Calculated properties

## MgBi2Te4 (R-3m, no. 166)
r2SCAN+rVV10+SOC results
ΔEf: -0.41 eV atom⁻¹

## Hg3Ga3Te2SeI3 (P31m, no. 157)
BLYP+D3 results
lowest optical phonon frequency at Γ (imaginary shown as negative): 20.87 1/cm